Within HSE06 hybrid DFT, a Si atom (bonded to 3 Si at 2.36 Å and 1 Ge at 2.40 Å; 4.1 Å from the defect's centre; 7.6 Å into the Si0.75Ge0.25 from the interface) at interstitial H (charge +1; 8.2 Å into the Si0.75Ge0.25 from the interface) in a stack of pseudomorphic Si on Si0.75Ge0.25(001) (remark: one small model of the interface) is found to have a ground-state IAO charge of Si of 0.02 e.